DFT results

1. wurtzite GaN, substitutional B on the Ga site, charge 0, C3v symmetry, local vibrational mode: the highest of 4, 2-fold degenerate: PBEsol at r2SCAN's lattice (remark: may lie within the host's longitudinal optical band) harmonic vibrational wavenumber 748 cm^-1
2. gaseous OPh, name: phenoxyl radical: binary-encounter-Bethe (BEB) theory on Hartree-Fock orbitals with an ωB97M-V threshold (remark: not checked against measurements) electron energy at the ionization cross section maximum 82 eV
3. a-MoO$_3$ vs. a-HfO$_2$ substrate pair (the former modeling Mo native oxide with 4.1 OH/nm², the latter with 6.7 OH/nm²), initial uptake of MoO2Cl2 after the inhibitor butylphosphonic acid (100 Pa; a full layer wherever it stays), partial pressure of the precursor: 10 Pa: transition-state theory on r2SCAN+rVV10 (no better than guessing on published processes) (remark: this method missed its lab check on sticking probabilities; first steps on ideal surfaces, not a film's selectivity; one patch of a glass that a learned potential made; this approach missed its lab check on selectivity; uptake on HfO2 is rough; uptake on oxidised Mo is rough) log10 of the uptake rate on oxidised Mo over that on HfO$_2$ at 250 °C 1.3, log10 of the uptake rate on oxidised Mo over that on HfO$_2$ at 400 °C 0.9, log10 of the uptake rate on oxidised Mo over that on HfO$_2$ at 550 °C 0.7
4. x = 1.75 composition of a-SiOₓ modeled by Si$_{40}$O$_{70}$, reaction Si-O + NH3 → Si-NH2 + H-O of one molecule with one Si-O bond, at one Si–O bond taken as typical, 1.63 Å long and at 147° to the leaving atom's other bond, attacked Si coordinated to 3 O and 1 Si, leaving O to 2 Si: r2SCAN+rVV10 (remark: not checked against measurements; the glass is a bond-switching model; other bonds change too) E(pre-reaction complex) − E(empty glass) − E(free molecule) -0.11 eV
5. hydroxylated monoclinic ZrO2(-111), with 4.5 bridging OH per nm², reaction butanal → butanal* (bound by its C and its O), 1.33 nm² cell: r2SCAN+rVV10 (remark: this method missed its lab check on barriers; includes a rearrangement of the surface) activation energy from the adsorbed state 0.09 eV
6. CuAu-ordered GaAlAs2 (P-4m2), C on As's site, an ordered alloy, with the pure elements as reservoirs: r2SCAN with HSE06 band edges (remark: not checked against measurements) defect formation energy with E$_F$ halfway between the VBM and CBM 2.12 eV, energetically most favorable charge state, Fermi level halfway between VBM and CBM -1 e
7. carbon substituting for sulfur in a free-standing 2H Janus WSSe single layer: r2SCAN+rVV10 with spin–orbit coupling (remark: such values missed their lab check) charge-state transition level (0/-1) referenced to the VBM 1.00 eV, charge-state transition level (0/-1) under the CBM 0.58 eV, (0/-1) transition level referenced to vacuum -4.42 eV, charge-state transition level (-1/-2) referenced to the VBM 2.14 eV, charge-state transition level (-1/-2) under the CBM -0.56 eV, (-1/-2) transition level referenced to vacuum -3.28 eV
8. the reaction CCHC* → CHC* + C* on Ru(0001) precovered with 3.9 O per nm², 1.02 nm² cell: rev-vdW-DF2 (remark: this method missed its lab check on clean surfaces' barriers; the barrier may be too high, as the path starts above the reactants' lowest state) forward activation barrier from the adsorbed reactant 1.34 eV, reverse reaction barrier with respect to separately adsorbed products 0.86 eV, transition-state energy relative to that on the clean surface, both referenced to the gas phase 1.01 eV
9. TiO$_2$ in the rutile structure with Ba on 1 of the Ti sites and 1 O site left vacant in 16 formula units, lowest-energy configuration found, relaxed to zero stress, space group P1, ideal rutile axes with a ≤ b, single domain at 0 K and constant strain: r2SCAN+rVV10 with PBEsol's Born charges and ε∞ (remark: this method missed its lab check; the rutile cell is partly reconstructed; the rutile cell can't hold a distortion that may lower it; the cell is polar, so this may be a frozen ferroelectric's response; undoped rutile TiO2 comes out much too soft) isotropic average of the static dielectric tensor 61.8, static ε$_r$ (E ∥ a) 50.2, zero-frequency dielectric constant for E ∥ b 60.0, static permittivity ε$_c$ 75.3
10. reaction Al(CH3)3* → Al(CH3)2* + CH3* on Al-terminated θ-CuAl2(001) precovered with 1.6 dmap per nm², 1.83 nm² cell, dmap: 1-dimethylamino-2-propoxide: RPBE//rev-vdW-DF2 (remark: the layer rearranges into a higher form than its reference, and a lower one may exist; the reactant is unbound in this method, so this means little; the top lies below the separated reactants or products) forward activation barrier from the adsorbed reactant -0.04 eV
11. amorphous Si3N4 with 4.3 NH2 and 4.3 NH per nm², reaction [C2H3O2]* + HfCp(NMe2)3 → NMe2* + [C2H3O2]Hf(C5H5)(NMe2)2 (HfCp(NMe2)3 = (cyclopentadienyl)tris(dimethylamido)hafnium) at a full inhibitor layer of acetic acid (bound by AcOH + NH2* → C2H3O2* + NH3; 4.3 per nm²), 1.16 nm² cell: r2SCAN+rVV10 (remark: not checked against measurements; its edge-sharing tetrahedra may be unusually reactive; one patch of a glass that a learned potential made; the slab has a lower form) reaction energy from the separated reactants to the adsorbed products -0.99 eV, net reaction energy with reactants and products at infinite separation -0.72 eV
12. bond scission of adsorbed CH$_3$C(CH$_3$)NH that gives CH$_3$C(CH$_3$)N* and H* on molybdenum (321): harmonic transition-state theory on RPBE//rev-vdW-DF2 base-10 logarithm of the forward reaction rate constant in s⁻¹ at 200 °C 3.2, base-10 logarithm of the forward reaction rate constant in s⁻¹ at 300 °C 4.9, base-10 logarithm of the forward reaction rate constant in s⁻¹ at 400 °C 6.2, common logarithm of the rate constant of the back reaction in s⁻¹ per site, at 300 °C and unit coverages -0.3, log₁₀ of the surface reaction probability per collision from the gas phase at 300 °C -0.9
13. PtSi (Pnma), interstitial P: RPBE (remark: not checked against measurements; the crystal distorts easily, so it may depend on the cell) relative formation energy of P (most stable site = 0) under extreme Pt-rich conditions, at which a native defect forms at no energy cost 2.81 eV, relative formation energy of P (most stable site = 0) under extreme Si-rich conditions, at which a native defect forms at no energy cost 2.29 eV, formation energy relative to the most stable P site, at the midpoint of the chemical potential range 2.52 eV
14. bcc Mo(110) / 4 atomic planes of CsCl-type RuAl(110) / bcc Mo(110) junction, listed bottom to top, 4:2:4 surface-cell match, strain ≤ 2.8%, close-packed rows parallel: r2SCAN meta-GGA (remark: an idealized interface) interfacial interlayer distance at the lower Mo/RuAl interface 2.20 Å, shortest interfacial Mo-Al distance, bottom Mo to RuAl 2.77 Å, shortest interfacial Mo-Ru distance, bottom Mo to RuAl 2.59 Å
15. one W atom on free-standing monolayer 1H-MoS2 with O in place of both S atoms of one column: r2SCAN+rVV10 (remark: not checked against measurements) through-plane migration barrier across the sheet from the landing site 3.66 eV
16. a Si dangling bond (backed by three N) with Sb in place of the Si near the interface of SiO2 on Si3N4, 6.8 Å into the amorphous Si3N4 from interface 1: HSE06 hybrid DFT (remark: one site in one model; the glass itself may hold the carrier; this method missed its lab check) +1/0 trap level above the valence band edge of amorphous Si$_3$N$_4$ 0.16 eV
17. amorphous 1:3:6 indium-gallium-zinc oxide, O atom (bonded to 3 Ga at 1.89 to 1.91 Å), quenched, defect-free, sample ID 4: r2SCAN meta-GGA (remark: such values missed their lab check; a learned potential made the glass) ¹⁷O quadrupolar coupling constant C_Q 5.76 MHz, quadrupolar asymmetry 0.17
18. clean Si(001)-(2×1) surface, reaction C2H2(g) → C2H2* (addition to dangling bonds; one C atom bonds to each site) at neighbouring atoms of two dimers in one row (bare Si and bare Si), 2.36 nm² surface cell: r2SCAN+rVV10 (remark: a state with two lone dangling bonds may have a lower, spin-polarized form; other bonds change too) bond length d_C–Si in the reaction product (shorter of two new bonds) 1.91 Å, d(C–Si) in the product (longer of the two new bonds) 1.91 Å
19. dissociation of adsorbed SiCl$_2$OH into SiClOH* and Cl* on Si-terminated t-MoSi$_2$(112) (tetragonal): RPBE//rev-vdW-DF2 (remark: the saddle has no imaginary mode on a rigid slab) forward activation barrier from the adsorbed reactant 0.14 eV
20. gas-phase dissociative electron attachment e⁻ + MoOCl(NEtMe) → MoCl(NEtMe) + O⁻: PBE0-D3(BJ)//ωB97X-D3(BJ) (remark: not checked against measurements; a ground state's spin is unsure) thermochemical threshold at 0 K 4.96 eV
21. SiH$_3$/CoSi(100) with mixed Co/Si termination: rev-vdW-DF2 (remark: this method missed its lab check) E$_{form}$ using SiH$_4$ gas and H$_2$ gas as references -1.21 eV
22. alpha-cristobalite SiO$_2$ (101) surface carrying 4.9 × 10¹⁴ single silanols/cm², band of the symmetric N-C stretch of CH3 bonded to N (mixed with the rock of CH3 bonded to N; 2 modes per cell) at the reacting site before the step O-Hf(C5H5)(NMe2)2* → O-HfH(C5H5)(NMe2)* + MeN=CH2 (earlier: HfCp(NMe2)3 binds at O-H and loses NMe2 as HNMe2), cell area 1.6 nm²: rev-vdW-DF2 mean length of the bonds involved in the stretch 1.463 Å
23. AlH2(N(CH3)2) adsorbed on Al-terminated γ-TiAl(110): detailed balance with unit sticking on rev-vdW-DF2 (remark: this method missed its lab check on binding energies) log10 of the rate constant for desorption in s⁻¹ at 200 °C -5.3, log10 of the rate constant for desorption in s⁻¹ at 300 °C -1.3, log10 of the rate constant for desorption in s⁻¹ at 400 °C 1.5
24. bare Cu(111), reaction Hf(NMe2)4 → C8H23HfN4* + H* (by C-H scission; Hf(NMe2)4 = tetrakis(dimethylamido)hafnium) at a full inhibitor layer of 1,2,4-triazole (bound by triazole → C2H2N3* + ½ H2; 5.4 per nm²), less one molecule per cell,, 1.48 nm² cell: r2SCAN+rVV10 (remark: the inhibitors move aside, over an unknown barrier) reacting C···H separation at the transition state 1.51 Å, reacting H···Cu separation at the transition state 1.74 Å, reacting C···Cu separation at the transition state 2.82 Å
25. the reaction CHCCCH2CHC* + O* → CHCCCHCHC* + OH* on Rh(211): RPBE//rev-vdW-DF2 E$_{TS}$ − E$_{IS}$, with the reactants adsorbed separately as the initial state 1.28 eV
26. Al$_2$O$_3$/SiO$_2$/Si(001), mean line of the regular O atoms inside the amorphous SiO2 on the channel's lower face in a stack: HSE06 ΔSCF (remark: one small model of the interface; includes this model's interface dipole) ΔBE(O 1s) vs. the interior mean of the a-SiO$_2$ on the channel's top surface -0.24 eV
27. amorphous In-Zn-O with In:Zn = 1:3, O atom (bonded to 1 In and 3 Zn; to 2 In and 2 Zn without the defect; 3.49 Å from the defect) at interstitial H (charge +1; as a hydroxyl; nearest metals Zn at 2.3 Å, In at 2.5 Å, Zn at 2.7 Å, Zn at 2.7 Å and Zn at 2.8 Å): HSE06 on r2SCAN geometries (remark: such values missed their lab check; a learned potential made the glass; includes a lasting rearrangement of the glass) ¹⁷O quadrupolar coupling constant C_Q 3.47 MHz
28. initially bare amorphous HfO2, after adsorbing 0.8 HCl per nm², reaction HCl(g) → HCl(surface, split or whole), 1.20 nm² cell: HSE06//r2SCAN+rVV10 (remark: not checked against measurements; one patch of a glass that a learned potential made) mean energy change of the reaction on going from zero to this coverage -2.46 eV
29. interstitial O in a non-crystalline In-Ga-Zn mixed oxide (In:Ga:Zn = 2:3:1 by moles of metal), charge 0, as a peroxide ion, with O bonded to Ga at 1.93 Å, In at 2.18 Å, In at 2.41 Å, and O bonded to Ga at 2.04 Å, Ga at 2.25 Å: r2SCAN meta-GGA (remark: a learned potential made the glass) interatomic distance in the O–O bond 1.479 Å, harmonic wavenumber of the highest localised defect vibration (host immobilised) 883 cm^-1, mean Bader charge on those oxygen atoms -0.72 e
30. reaction NiCl2* + SiI3* → NiCl* + SiClI3* on Ni-terminated δ-Ni2Si(100) (axes b < a < c): harmonic transition-state theory on rev-vdW-DF2 (remark: this method missed its lab check on barriers; the path may rise further; only an estimate, as no saddle converged; further bonds break past the saddle) log10(k$_f$/s⁻¹) at 200 °C, per site at unit coverages -0.9, log10(k$_f$/s⁻¹) at 300 °C, per site at unit coverages 1.6, log10(k$_f$/s⁻¹) at 400 °C, per site at unit coverages 3.4, common logarithm of the rate constant of the back reaction in s⁻¹ per site, at 300 °C and unit coverages 13.1
31. initially clean Ge(100)-p(2×2) with buckled dimers after adsorption of 12.5 Br atoms per nm², 1.28 nm² surface cell: HSE06//r2SCAN+rVV10 (remark: a rebuilt layer, which a real surface needn't reach; r2SCAN+rVV10 missed its lab check on level shifts) slab VBM vs. vacuum -6.65 eV, conduction band minimum of the slab relative to vacuum -4.96 eV
32. 2H-MoSe$_2$ (P63/mmc) containing 2.0×10²¹ cm⁻³ substitutional Br_Se defects (6.25% of Se sites), charge-neutral periodic doped supercell of the layered bulk, at the pristine r2SCAN+rVV10 lattice parameters: r2SCAN on r2SCAN+rVV10 geometries (remark: not checked against measurements) shift of the Fermi level relative to the conduction band edge due to spin-orbit coupling (rigid-band undoped host, same electron count) -0.002 eV